First-principles data

[PBEsol] Ga4AlP4As (space group R3m), (11-20) surface, 5.8 Å film: electron affinity χ = 5.1 eV
[PBE] orthorhombic SrCuO2(001) surface, film thickness 8.0 Å: electron affinity χ = 3.4 eV
[PBEsol] orthorhombic LaScO3(001) surface, film thickness 11.3 Å: electron affinity χ = 1.9 eV
[PBE+D3] ZnSn2O5(001) surface (space group Cmcm), film thickness 15.6 Å: electron affinity χ = 5.9 eV
[r2SCAN+rVV10] ordered AlP0.4As0.6(100) surface (space group I-4m2), film thickness 7.9 Å: electron affinity χ = 4.3 eV
[LDA] rhombohedral NaNbO3(11-20) surface (space group R3c), film thickness 8.2 Å: electron affinity χ = 4.3 eV
[r2SCAN] GaAl4As3Sb2 (space group R3m), (11-20) surface, 8.3 Å film: electron affinity χ = 4.1 eV
[PBEsol] WSiC2(11-20) surface (space group P3m1), film thickness 7.7 Å: electron affinity χ = 4.8 eV
[PBE] Cd2ZnSeTe2(11-20) surface (space group P3m1), film thickness 8.8 Å: electron affinity χ = 3.9 eV
[PBE+D3(BJ)] AsPS3 (space group P21/c), sheet, 4 layers: electron affinity χ = 3.9 eV
[r2SCAN] ordered SnS0.5Se0.5(11-20) surface (space group R-3m), film thickness 8.3 Å: electron affinity χ = 3.7 eV
[PBE] ordered Cd0.5Hg0.5Se0.5Te0.5(11-20) surface (space group P3m1), film thickness 6.8 Å: electron affinity χ = 4.3 eV
[LDA] 3C-SiC(110) surface (space group F-43m), d_slab = 6.2 Å, hydrogen termination: electron affinity χ = 2.9 eV
[rSCAN] α-quartz SiO2(0001) surface, film thickness 10.9 Å: electron affinity χ = 4.4 eV; vs lab value: SiO2 (phase not stated): electron affinity = 0.9 eV
[PBE+D3] MgHgSe2 (space group P3m1), (11-20) surface, 8.5 Å film: electron affinity χ = 4.2 eV
[SCAN] AlN (space group F-43m), (110) surface, 6.2 Å film: electron affinity χ = 3.1 eV; vs lab value: AlN (phase not stated): electron affinity = 1.9 eV (clean surface, approximate)
[PBE+D3(BJ)] ordered Ga0.5Al0.5N(11-20) surface (space group P3m1), film thickness 4.7 Å: electron affinity χ = 3.8 eV
[PBE] ZnGeAs2(11-20) surface (space group R3m), film thickness 4.0 Å: electron affinity χ = 4.3 eV; vs lab value: ZnGeAs2 (chalcopyrite, I-42d): electron affinity = 4.2 eV
[revPBE] vacancy-ordered double perovskite Cs2SnCl6(111) surface, film thickness 18.6 Å: electron affinity χ = 4.0 eV
[rev-vdW-DF2] BAs (space group P-6m2), sheet, 2 layers (remark: doubtful): electron affinity χ = 4.4 eV
[r2SCAN] MoSeTe (space group R3m), free-standing 2D crystal, N = 2 layers (remark: doubtful): electron affinity χ = 3.4 eV
[revPBE] CsCdBr3(10-10) surface (space group P63/mmc), film thickness 6.8 Å: electron affinity χ = 2.1 eV
[HSE06@PBE] molybdomenite (PbSeO3), free-standing 2D crystal, N = 3 layers: electron affinity χ = 2.7 eV
[PW91] rock-salt AgCl (space group Fm-3m), (001) surface, 16.3 Å film: electron affinity χ = 4.3 eV; vs lab value: AgCl (Fm-3m): electron affinity = 3 eV